{"compound": "CO2", "space_group": "Pa-3", "method": "HSE06", "remark": "doubtful: it includes the strain energy of another functional's geometry", "relative energy vs. the Cmce polymorph [meV atom⁻¹]": -7.50}
{"compound": "Br", "space_group": "I4/mmm", "method": "RPA@r2SCAN", "remark": "doubtful: it includes the strain energy of another functional's geometry", "relative energy vs. the Cmce polymorph [meV atom⁻¹]": 313.9}